Computed values

| compound | space group | system | method | remark | result |
|---|---|---|---|---|---|
| gas-phase dissociative electron attachment e⁻ + SiH2(NHtBu) → SiH(NHtBu) + H⁻ | - | - | r2SCAN-D4//ωB97X-D3(BJ) | not checked against measurements | thermochemical threshold at 0 K 1.67 eV |
| hydrogenated amorphous silicon carbon nitride (SiCN:H) with 21 at.% H (model composition Si46N32C26H28) | - | reaction Si-H + NH3 → Si-NH2 + H2 of one molecule with one Si-H bond, cleavage of one 1.49 Å bond chosen for a low-lying transition state, between an attacked Si bonded to 1 H and 3 C and a leaving H bonded to 1 Si | transition-state theory on r2SCAN+rVV10 | not checked against measurements; the glass is a bond-switching model; other bonds change too; the highest of 2 saddles; no tunnelling or back reaction | log10 of the pre-exponential factor in s⁻¹ at 25 °C, including the zero-point contribution 11.4; log10 of the pre-exponential factor in s⁻¹ at 400 °C, including the zero-point contribution 11.1; log10 of the pre-exponential factor in s⁻¹ at 900 °C, including the zero-point contribution 10.9 |
| amorphous SiO2 with 4.1 OH per nm² | - | reaction O-H* + Ru(acac)2(CO)2 → O-Ru(acac)(CO)2* + Hacac (Ru(acac)2(CO)2 = bis(acetylacetonato)dicarbonylruthenium) at a full inhibitor layer of bis(dimethylamino)dimethylsilane (bound by SiMe2(NMe2)2 + H* → SiC4H12N* + C2H7N; 2.1 per nm²), 1.45 nm² cell, gas at 10 Pa | transition-state theory on r2SCAN+rVV10 | not checked against measurements; a structure isn't fully relaxed; from a constrained structure, not a true saddle; one patch of a glass that a learned potential made; the slab has a lower form; the top may be a constrained point on the way into the layer; with estimated vibrations | common logarithm of the net per-site reaction rate in s⁻¹ at 150 °C, competition from other reactions ignored -23.5; common logarithm of the net per-site reaction rate in s⁻¹ at 250 °C, competition from other reactions ignored -19.8; common logarithm of the net per-site reaction rate in s⁻¹ at 350 °C, competition from other reactions ignored -17.2 |
| oxidative addition reaction Rh(Me-amd)(CO)(g) + SiH4(g) → RhH(Me-amd)(SiH3)(CO)(g) | - | Me-amd: N,N'-dimethylacetamidinate | PBE0-D3(BJ)//ωB97X-D3(BJ) | the same calculation in ωB97M-V missed its lab check on transition metals' reaction enthalpies; the bond is only partly broken in the product | enthalpy change from reactants to products at 298 K -165.8 kJ/mol |
| elementary step CH3N(C)CH3* + * → CH3N(C)CH2* + H* on Ru(0001) | - | - | rev-vdW-DF2 | - | C-H separation at the saddle point for the dissociating bond 1.50 Å; rigid-slab imaginary frequency at the first-order saddle point, given as a positive number 996 cm⁻¹; net QTAIM charge on the adsorbate in the transition state -0.53 e; ZPE(TS) − ZPE(reactant state) -0.17 eV |
| a-In–Ga–Zn–O with cation ratio In:Ga:Zn = 3:1:2 | - | In atom (bonded to 6 O at 2.12 to 2.26 Å), pristine structure from quench run 2 | r2SCAN with semicore states | such values missed their lab check, which had only other elements; a learned potential made the glass | ¹¹⁵In NMR quadrupolar coupling parameter C_Q 129 MHz |
| amorphous InGaZnO4 with a low mass density of 5.53 g cm⁻³ | - | Zn atom (bonded to 5 O; to 4 O without the defect; 3.56 Å from the defect) at an O vacancy holding two H (charge 0; as two H on metals; the missing O was bonded to 4 In; nearest metals In at 2.1 Å, In at 2.3 Å, In at 2.3 Å, In at 2.5 Å and Zn at 3.5 Å) | HSE06 on r2SCAN geometries | such values missed their lab check; a learned potential made the glass; the structure isn't a minimum in HSE06 | zinc-67 quadrupolar coupling C_Q -16.3 MHz |
| beta-Si3N4 | P63/m | B on Si's site next to O on N's site, charge -1, spin 1/2, on the N site with 3 Si at a mean 1.74 Å, about C1 symmetry, nucleus: Si with 4 N at 1.71 to 1.74 Å, 4.56 Å from the atom with the most spin | PBEsol on HSE06 geometries | this charge is never the stable one; the isotropic part lacks core polarization | ²⁹Si a_iso -52.4 MHz; axial component b of the ²⁹Si hyperfine tensor (A∥ = a + 2b) -2.33 MHz |